Al (111) (Fm-3m) on a CsICl2 (0001) (R-3m) substrate, lattice match 4
functional: r²SCAN+rVV10
remark: this method failed a lab check: work of separation
work of interfacial separation: 0.805 J m⁻²

PbBrF (001) (P4/nmm) deposited on MoSe2 (0001) (P6_3/mmc)
functional: r²SCAN+rVV10 with HSE06 band edges
band offset VBM(film) − VBM(substrate): -2.23 eV
band offset CBM(film) − CBM(substrate): -0.374 eV

Bi2O2Te (103) (I4/mmm) deposited on InGaZnO4 (11-20) (R3m)
functional: r²SCAN+rVV10 with HSE06 band edges
band offset VBM(film) − VBM(substrate): 1.96 eV
band offset CBM(film) − CBM(substrate): -0.821 eV

AlInN2 (010) (Pmc2_1) [wurtzite (10-10)] deposited on Bi2O2Se (112) (I4/mmm), lattice match 2
functional: r²SCAN+rVV10 with HSE06 band edges
band offset VBM(film) − VBM(substrate): -1.11 eV
band offset CBM(film) − CBM(substrate): 0.458 eV

P6/mmm LaZn5(0001) on Pnma GeSe(100)
functional: r²SCAN+rVV10
remark: this method failed a lab check: work of separation
work of interfacial separation: 1.08 J m⁻²

TaC (100) (Fm-3m) on an InAs (110) (F-43m) substrate, lattice match 2
functional: r²SCAN+rVV10
remark: this method failed a lab check: work of separation
work of interfacial separation: 0.816 J m⁻²

bilayer HfTiTe4
functional: r²SCAN+rVV10
remark: this method failed a lab check: work of separation
interlayer separation energy: 0.331 J m⁻²

NiAl (110) coating on LiF (001) (rock salt type)
functional: r²SCAN+rVV10
metal–substrate distance: 2.30 Å

tetragonal barium yttrium tantalate
functional: r²SCAN
work of adhesion at the interface with Al(001) calculated with the r2SCAN functional: 1.12 J m⁻²

2D heterostructure MoS2/GeH
functional: r²SCAN+rVV10 with HSE06 band edges
remark: this method failed a lab check: barrier for holes
band offset VBM(bottom layer) − VBM(top layer): 1.15 eV

Ti2N (210) (P4_2/mnm) on a CuAlO2 (01-12) (R-3m) substrate
functional: r²SCAN+rVV10
remark: this method failed a lab check: work of separation
work of interfacial separation: 2.18 J m⁻²

Ag (111) coating on MoN-terminated MoN (11−20) (δ-MoN type)
functional: r²SCAN+rVV10
work of separation (WoS): 2.12 J m⁻²
work of adhesion (capped at twice the metal surface energy): 2.12 J m⁻²
contact angle: 44.7 degrees
metal–substrate distance: 2.39 Å

RuSn/Al2O3 gate stack
functional: r²SCAN with HSE06 band edges
remark: a learned potential made the glass; doubtful
Schottky barrier Φ_p: 4.00 eV

MgI2 (0001) (P-3m1) on a Bi2O3 (010) (P2_1/c) substrate, lattice match 2
functional: r²SCAN+rVV10
work of interfacial separation: 0.203 J m⁻²
shortest nearest-neighbour distance across the interface: 3.44 Å
interface dipole (ID): -0.0294 eV

orthorhombic ZnGaAlO4 (space group Imma, No. 74)
functional: r²SCAN+rVV10
work of adhesion to Ag(001) (r2SCAN+rVV10): 1.15 J m⁻²
interface energy with Ag(001) (r2SCAN+rVV10): 1.82 J m⁻²
adhesion-to-cohesion ratio for contact with silver (001) at the r²SCAN-rVV10 level: 0.45

SrSnO3/PbHf0.75Ti0.25O3 on KNbO3(001)
functional: a dielectric-dependent hybrid with spin–orbit coupling
remark: this method failed a lab check: barrier for electrons
band offset CBM(second layer) − CBM(first layer): 0.108 eV